Calculated properties

- surface reaction HF(ads) → F(ads) + H(ads) on Ni/Si-terminated NiSi(111): optB88-vdW//rev-vdW-DF2 (remark: the same calculation in rev-vdW-DF2 missed its lab check) forward activation barrier from the adsorbed reactant 0.25 eV, transition-state energy referenced to the vapour-phase reactant -0.01 eV
- the reaction CH3C(CH2)(CH3)NH2* → CH3C(CH)(CH3)NH2* + H* on Ni(111): rev-vdW-DF2 (remark: this method missed its lab check) forward activation barrier from the adsorbed reactant 0.40 eV
- dissociation of adsorbed cyclo[CCHCH<sub>2</sub>CH<sub>2</sub>CHCH] into cyclo[CCHCH<sub>2</sub>CHCHCH]* and H* on Co(0001): rev-vdW-DF2 (remark: this method missed its lab check) forward activation barrier from the adsorbed reactant 0.26 eV
- surface decomposition of COH* to CO* + H* on the Si termination of tetragonal-phase MoSi<sub>2</sub>(112): rev-vdW-DF2 (remark: this method missed its lab check) forward activation barrier from the adsorbed reactant 0.85 eV
- reaction Rh(acac)3* → Rh(CH3C(O)CHC(CH2)O)(acac)2* + H* on Rh(111) precovered with 1.3 acac per nm², 1.57 nm² cell, acac: acetylacetonate: RPBE//rev-vdW-DF2 (remark: the reactant is unbound in this method, so this means little) forward activation barrier from the adsorbed reactant 0.52 eV
- dissociation of SiBr<sub>2</sub>Cl* into SiBrCl* and Br* on the Si-terminated TiSi(210) surface (lattice parameters b < c < a): RPBE//rev-vdW-DF2 forward activation barrier from the adsorbed reactant 0.08 eV
- the reaction Al(CH3CH(CH2)CH3)(Cp)* → Al(CH3CH(CH2)CH3)* + (Cp)* on Al-terminated Al3Ta(110): r²SCAN+rVV10//rev-vdW-DF2 (remark: the same calculation in rev-vdW-DF2 missed its lab check) forward activation barrier from the adsorbed reactant 0.62 eV
- dissociation of adsorbed cyclo[CH<sub>2</sub>CH<sub>2</sub>CH<sub>2</sub>CH<sub>2</sub>CH<sub>2</sub>CH<sub>2</sub>CH<sub>2</sub>CH<sub>2</sub>] into cyclo[CH<sub>2</sub>CH<sub>2</sub>CH<sub>2</sub>CH<sub>2</sub>CH<sub>2</sub>CH<sub>2</sub>CH<sub>2</sub>CH]* and H* on Ru(0001): optB88-vdW//rev-vdW-DF2 (remark: the same calculation in rev-vdW-DF2 missed its lab check) forward activation barrier from the adsorbed reactant 0.84 eV, transition-state energy referenced to the vapour-phase reactant -0.12 eV